Simulation summary

crystal; space group; case; experiment; theory; remark; result
trigonal TaMoN2; P-3m1, #164; (10-10) face, 5.0 Å thin film; -; SevenNet-0 (machine-learned potential); -; specific surface energy 1.10 J/m^2
trigonal Ga4TeSe3; P3m1, #156; -; -; HSEsol; -; "computed largest spacing between adjacent energy levels near the Fermi level 1.114 eV; computed electronic gap between occupied and empty levels 1.114 eV"
monoclinic Bi4InSbTe9; Cm, #8; two-dimensional (2D) nanosheet, thickness 1 layer; -; MACE-MPA-0+D3(BJ) (machine-learned potential); -; E_f -0.14 eV atom⁻¹
monoclinic Al4HfZrC5; Cm, #8; Hg-on-Al substitution (HgAl) (site 1 of 4), 1/12 substitution; -; GGA-PBE; -; "length of lattice vector a 5.817 Å; lattice parameter b 3.358 Å; c 14.07 Å; ⟨dNN⟩ (dopant site, 4-fold coordination) 2.268 Å; volume change per atom 2.767 %"
monoclinic Si; C2/m, #12; -; Si (Fd-3m): smallest direct gap 3.5 eV (298 K, at zone centre); HSE06@PBE; -; computed min. direct gap 1.080 eV
α-Ta2C; P-3m1; -; -; GGA-PBEsol; -; N(E) within ~0.4 eV of EF 0.302 states/eV per atom
tetragonal PbSi2Ge3; I-4m2, #119; (100) face, 6.2 Å thin film; -; GGA-PBE; -; N(E) within ~0.2 eV of EF 0.255 states/eV per atom
tetragonal Sr2HfTiO6; I4/m, #87; neutral vacancy on the Hf sublattice (VHf), supercell of 40 atoms; -; SCAN; -; "net spin magnetic moment per cell 4 Bohr magnetons; max. atomic spin moment ms 0.404 Bohr magnetons"
BN; -; Se-on-N substitution (SeN) in a sheet, 1/16 substitution; -; GGA-PBEsol; -; substitution energy 5.65 eV
Cd2AlGa3Se8; C2; -; -; TPSS; doubtful: it includes the strain energy of another functional's geometry; E_mix (ref. CdGa2Se4 and CdAl2Se4, both I-4) 0.284 meV per atom
monoclinic Ge2Si3; C2/m, #12; (100) face, H-passivated thin film, t = 9.8 Å; -; GGA-PBEsol; -; electron affinity 3.42 eV
rhombohedral CaCl2; R-3m, #166; two-dimensional (2D) nanosheet, 5 layers thick; -; LDA; -; ionisation energy 8.02 eV